Simulation summary

r2SCAN predicts that SrRuPdAs2 (space group I-4m2) has a ρ of 7.27 g/cm³.
r2SCAN predicts that Mg2Sn5 (space group P4/mbm) has a ρ of 6.00 g/cm³.
r2SCAN gives Ba1 Ga2 In2 Mg1 (space group P-3m1, #164) (remark: elastically unstable) a ρ of 5.62 g/cm³.
r2SCAN+rVV10 predicts that Au1 O4 Sb1 (space group Cmmm, #65) has a ρ of 7.70 g/cm³.
r2SCAN gives Ca7NbSi4O17F (space group Pc) a ρ of 3.29 g/cm³. When it is measured, the density is 3.3 g/cm³ (niocalite, calculated from X-ray cell).
r2SCAN predicts that Ca2 Mg2 Y3 (space group Cmmm, #65) has a ρ of 2.84 g/cm³.
r2SCAN+rVV10 gives Cl3 H12 N5 O1 Os1 (space group I4mm, #107) a ρ of 2.92 g/cm³.
r2SCAN predicts that In1 Pt4 Sn3 Y2 (space group P-4m2, #115) has a ρ of 10.9 g/cm³.